Simulation summary

With r2SCAN on r2SCAN+rVV10 geometries, we obtain for a C atom (in C4F6; bonded to 2 F and C) of reacted hexafluorobutadiene (turned into C5H3F6 (with CH3 from the slab, on Si)) on (101)-oriented α-cristobalite SiO2 with 4.9 × 10¹⁴ surface Si-CH3 groups/cm² (adsorption density 0.61 nm⁻²) (remark: other products may be lower) a ground-state partial charge on C from Bader analysis of 1.18 e, a Bader atomic charge q(C) in the core-hole final state, hole charge counted of 0.25 e and an adsorbate's uptake of Bader electrons in response to core ionisation (overstates the charge transfer) of 0.19. With r2SCAN-D4/SMD//B3LYP-D4 with no outer waters, we obtain for the aqueous half-reaction [CrO3(OH)]⁻ + 2 H2O + 3 H⁺ + 3 e⁻ ⇌ [Cr(OH)4(H2O)2]⁻ (remark: the same calculation in ωB97M-V/SMD missed its lab check; the method's mean absolute error on like measurements is 0.26 V) a standard reduction potential vs. SHE of 0.34 V.